{"compound": "InGa3B2P6", "space_group": "P3m1", "system": "neutral P vacancy (site 5 of 6), 36-atom cell", "method": "DFT-PBEsol", "mean outward shift of the defect site's first shell of neighbours [Å]": 0.315, "largest shift of a host atom [Å]": 0.607}
{"compound": "HgSbS2Cl", "space_group": "Pnma, #62", "method": "DFT-PBE", "mean electron effective mass [m_e]": 0.30}